First-principles data

Compound, Space group, Case, lab value, Functional, Remark, Magnetization M [μB per atom]
monoclinic FeRbS2, C2/c, "(001) facet, film thickness 7.2 Å", -, r2SCAN meta-GGA, -, 0.8
monoclinic MnTaSi4, C2/m, -, -, DFT (PBE), -, 0.1
tetragonal ordered W0.5Mo0.5VO5, P-4, -, -, vdW-DF-C09, -, 0.1
rhombohedral TaCrC2, R-3m, -, -, DFT (PBE), -, 0.4
rhombohedral NiO8ICl, R3, "nanosheet, 2 monolayers", -, DFT-LDA, -, 0.2
monoclinic Ta3TiO8, P2/m, -, -, r2SCAN meta-GGA, -, 0.1
cubic NiFe3O4, Pm-3m, -, -, DFT (PBE), -, 1.8
orthorhombic VTiHfN3, Imm2, "(010) facet, film thickness 4.4 Å", -, optB88-vdW, doubtful, 0.1
CrSb2, Pnnm, "(010) surface, 10.1 Å film", -, DFT (PBEsol), -, 1.0
cubic EuS (europium(II) sulfide), Fm-3m, -, saturation moment per atom = 3.45 μB, DFT (PBE), -, 3.5
FeCo, -, "(001) thin film, approximately 8 Å thick, {110} in cubic notation, with manganese replacing the outermost iron", -, AM05, -, 2.1
CoAg, P-6m2, "(11-20) surface, 9.5 Å film", -, DFT (PBE), -, 0.9
tetragonal FeMnGe4, I422, "(100) facet, film thickness 8.8 Å", -, DFT (PBEsol), -, 0.5
Ce2O3 (cerium sesquioxide), -, "(0001) thin film, thickness ≈ 12 Å, Se substituted for the outermost O", -, r2SCAN meta-GGA, -, 0.4
SrPbZrRuO6, I-4, -, -, DFT (PBEsol), -, 0.2
β-Mn2V2O7, C2/m, "(010) surface, 12.8 Å film", -, r2SCAN+rVV10, -, 0.9